When the breaking of the boron–oxygen bond of B(OH)2–OSi(OH)3, a molecular model of borosilicate glass, by H3PO4 together with the H3O⁺ ion in water (associative reaction path, 1 M etchant as a preformed complex, 3 added explicit waters) is calculated with PBE0-D3(BJ)/SMD//B3LYP-D4 (remark: this method missed its lab check; the change with temperature is unreliable), the log10 of the Eyring rate constant per bond (s⁻¹) at 80 °C and 1 M preassociated etchant is 2.4 and the log10 of the Eyring rate constant per bond (s⁻¹) at 160 °C and 1 M preassociated etchant is 2.2.
When the aqueous cleavage of the Si-C bond of SiF3-CH2CH2SiH3 (a cluster model of SiC or SiCO) by OH⁻ (3 further explicit waters, etchant at 1 mol/L, associative path) is calculated with ωB97M-V/C-PCM//B3LYP-D4 (remark: this method missed its lab check; the change with temperature is unreliable), the base-10 logarithm of the per-bond Eyring rate in s⁻¹ at 80 °C and an etchant concentration of 1 mol L⁻¹ is -8.0.